formula, method, remark, result
one Re atom on free-standing graphene with a six-atom hole (one ring) whose 6 rim atoms each carry one F, HSE06+rVV10 on r²SCAN+rVV10 geometries, the same calculation in r2SCAN+rVV10 missed its lab check, energy relative to an adatom on the pristine sheet (at the transition state for passing through) 0.90 eV
"single Re atom on a freestanding h-BN sheet, one layer thick, with one N atom removed", RPBE on r²SCAN+rVV10 geometries, the same calculation in r2SCAN+rVV10 missed its lab check, energy relative to an adatom on the pristine sheet (at its deepest site) -4.92 eV; energy relative to an adatom on the pristine sheet (at the transition state for passing through) -1.13 eV
"1T-HfS2 monolayer, free-standing, with adjacent upper-face and lower-face S vacancies at minimum separation and one Re atom", HSE06+rVV10 on r²SCAN+rVV10 geometries, the same calculation in r2SCAN+rVV10 missed its lab check, energy relative to an adatom on the pristine sheet (at its deepest site) -1.88 eV; energy relative to an adatom on the pristine sheet (at the transition state for passing through) -0.34 eV